Simulation summary

A neutral Al-on-Ga antisite (Al_Ga) in Al6Ga2Ru [P31m] (27-atom cell) was studied in r2SCAN meta-GGA, where its mean outward NN displacement Δr around the defect equals 0.009 Å and its max. displacement of host atoms equals 0.106 Å.
Within r2SCAN meta-GGA, a neutral Ti vacancy (next to 8 Ti) in Ti4Rh3 [R-3] (28-atom cell) is found to have a mean outward NN displacement Δr around the defect of -0.067 Å and a max. displacement of host atoms of 0.071 Å.
Within r2SCAN meta-GGA, a neutral Pt vacancy defect (v_Pt) (next to 8 Pt and 4 W) in AgPt6W [P4/mmm] (32-atom cell) is found to have a mean outward NN displacement Δr around the defect of -0.080 Å and a max. displacement of host atoms of 0.116 Å.
Within r2SCAN meta-GGA, a neutral Cu-on-Zr antisite (Cu_Zr) (20-fold site) in Cu3Zr [C2/m] (36-atom cell) is found to have a mean outward NN displacement Δr around the defect of -0.040 Å and a max. displacement of host atoms of 0.239 Å.
A neutral Ti vacancy in Ti2Pt9In [P4/mmm] (24-atom cell) was studied in r2SCAN meta-GGA, where its mean outward NN displacement Δr around the defect equals -0.016 Å and its max. displacement of host atoms equals 0.116 Å.
A neutral Hg vacancy in HgZn4S5 [I-4] (40-atom cell) was studied in r2SCAN meta-GGA, where its mean outward NN displacement Δr around the defect equals -0.140 Å and its max. displacement of host atoms equals 0.140 Å.
A neutral Mo vacancy in TaMo4Si3 [C2/c] (32-atom cell) was studied in r2SCAN meta-GGA, where its mean outward NN displacement Δr around the defect equals -0.026 Å and its max. displacement of host atoms equals 0.166 Å.
A neutral Co vacancy defect (v_Co) in CoPSc [P31m] (27-atom cell) was studied in r2SCAN meta-GGA, where its mean outward NN displacement Δr around the defect equals 0.004 Å and its max. displacement of host atoms equals 0.140 Å.
Within r2SCAN meta-GGA, a neutral Ru-on-Yb antisite (Ru_Yb) in P2Ru2Yb [I4/mmm] (25-atom cell) is found to have a mean outward NN displacement Δr around the defect of 0.011 Å and a max. displacement of host atoms of 0.200 Å.
A neutral Zn-on-Pt antisite (Zn_Pt) in GaPtSc4Zn2 [R-3m] (32-atom cell) was studied in r2SCAN meta-GGA, where its mean outward NN displacement Δr around the defect equals 0.030 Å and its max. displacement of host atoms equals 0.052 Å.
Within r2SCAN meta-GGA, a neutral As-on-Mn antisite (As_Mn) (site 1 of 2) in AsLiMnO5 [P-1] (32-atom cell) is found to have a mean outward NN displacement Δr around the defect of -0.043 Å and a max. displacement of host atoms of 0.101 Å.
Within r2SCAN meta-GGA, a neutral Sb vacancy defect (v_Sb) (site 6 of 7) in Al6GaSb7 [R3m] (42-atom cell) is found to have a mean outward NN displacement Δr around the defect of -0.341 Å and a max. displacement of host atoms of 0.655 Å.
A neutral Ti vacancy (site 1 of 2) in Ti8AlC4 [I4/m] (26-atom cell) was studied in r2SCAN meta-GGA, where its mean outward NN displacement Δr around the defect equals -0.025 Å and its max. displacement of host atoms equals 0.202 Å.
A neutral Sc vacancy in ScTaO4 [P2/m] (24-atom cell) was studied in r2SCAN+D3(BJ), where its mean outward NN displacement Δr around the defect equals 0.236 Å and its max. displacement of host atoms equals 0.295 Å.
Within r2SCAN meta-GGA, a neutral Sn vacancy in Pb3SnS4 [R-3m] (32-atom cell) is found to have a mean outward NN displacement Δr around the defect of 0.086 Å and a max. displacement of host atoms of 0.120 Å.
A neutral Nb-on-Sc antisite (Nb_Sc) (site 2 of 2) in C6Nb2Sc3Ta [C2/m] (36-atom cell) was studied in r2SCAN meta-GGA, where its mean outward NN displacement Δr around the defect equals -0.051 Å and its max. displacement of host atoms equals 0.056 Å.
A neutral Cu vacancy defect (v_Cu) (site 3 of 3) in Al6Cu3Ni [P3m1] (30-atom cell) was studied in r2SCAN meta-GGA, where its mean outward NN displacement Δr around the defect equals -0.050 Å and its max. displacement of host atoms equals 0.156 Å.
A neutral Pt vacancy defect (v_Pt) (next to 10 Mo and 2 W) in Mo8Pt3W [P2/m] (24-atom cell) was studied in r2SCAN meta-GGA, where its mean outward NN displacement Δr around the defect equals -0.047 Å and its max. displacement of host atoms equals 0.090 Å.
A neutral Ge vacancy defect (v_Ge) (4-fold site) in Ge2S2Te [Cc] (30-atom cell) was studied in r2SCAN meta-GGA, where its mean outward NN displacement Δr around the defect equals -0.077 Å and its max. displacement of host atoms equals 1.517 Å.
A neutral Ge-on-Sc antisite (Ge_Sc) (site 3 of 3) in GeSc5Se5 [P-1] (33-atom cell) was studied in r2SCAN meta-GGA, where its mean outward NN displacement Δr around the defect equals 0.041 Å and its max. displacement of host atoms equals 0.103 Å.
A neutral Y-on-Ga antisite (8-fold site) in Y2Pt4InGa3 [P-4m2] (30-atom cell) was studied in r2SCAN meta-GGA, where its mean outward NN displacement Δr around the defect equals 0.094 Å and its max. displacement of host atoms equals 0.165 Å.
Within r2SCAN meta-GGA, a neutral Zr vacancy defect (v_Zr) (site 1 of 2) in N5Ti2Zr3 [I4/mmm] (50-atom cell) is found to have a mean outward NN displacement Δr around the defect of 0.060 Å and a max. displacement of host atoms of 0.176 Å.
A neutral Se vacancy defect (v_Se) (site 3 of 4) in HfPt2S2Se4 [P3m1] (36-atom cell) was studied in r2SCAN+D3(BJ), where its mean outward NN displacement Δr around the defect equals 0.064 Å and its max. displacement of host atoms equals 0.092 Å.
A neutral Al-on-Mg antisite (Al_Mg) (site 1 of 2) in AlB8Mg3 [P6/mmm] (48-atom cell) was studied in r2SCAN meta-GGA, where its mean outward NN displacement Δr around the defect equals -0.036 Å and its max. displacement of host atoms equals 0.044 Å.